Calculated properties

PBEsol gives the (110) surface plane of Fe2 Ge1 Hf1 (Fm-3m) (8.4 Å film) a mean distance to the nearest neighbour of 2.502 Å, a distance between the film's outermost nuclei of 6.553 Å and a shortest distance between two atoms of 2.460 Å.
LDA gives Al2 S1 Si1 (I-42d) a mean electron effective mass of 0.32 electron masses.
HSE06 gives a neutral Fe vacancy (next to 4 Fe and 6 Ga) in Fe5 Ga7 Sc1 (Cm) (26-atom cell, from the pure elements) (remark: doubtful: it includes the strain energy of another functional's geometry) a formation energy of 1.60 eV.
r²SCAN+D3(BJ) predicts that Te substituting for I in Cs2CaCl2I2 (I4/mmm) (1 in 10) has a substitution energy of 2.88 eV.
r2SCAN predicts that the (110) surface plane of C1 N3 Nb2 Ti2 (P4mm) (4.3 Å film) has a mean distance to the nearest neighbour of 2.078 Å, a distance between the film's outermost nuclei of 2.579 Å and a shortest distance between two atoms of 2.004 Å.
SevenNet-0 (machine-learned potential) gives Ga1 Mg1 Pd1 (P-62m) a bulk modulus of 84 GPa.
r2SCAN gives As1 B3 P2 (P3m1) a formation energy of -0.35 eV per atom.
HISS predicts that Y2ScZn (P4mm) has a density of states within about 0.2 eV of the Fermi level of 0.718 states/eV per atom and a mean Fermi velocity of 2.872 10⁵ m/s.
mBEEF predicts that a neutral Si vacancy (site 5 of 7) in Si7 Sn5 (Pmm2) (24-atom cell, Sn-rich) (remark: doubtful: it includes the strain energy of another functional's geometry) has a formation energy of 2.91 eV.
HSE06 predicts that the (111) surface of Tl2PtCl6 (Fm-3m) (16.8 Å film) has a mean distance to the nearest neighbour of 2.563 Å, a distance between the film's outermost nuclei of 14.24 Å and a shortest distance between two atoms of 2.313 Å.
HSE06+D3(BJ) predicts that Se3 Sn2 (P-3m1) (remark: doubtful: it includes the strain energy of another functional's geometry) has a formation energy of -0.42 eV per atom.
HSE06 gives Bi on the Ge site (site 4 of 5) in Ge5 Se1 Sn1 Te5 (P1) (1 in 10) (remark: doubtful) a substitution energy of 0.54 eV.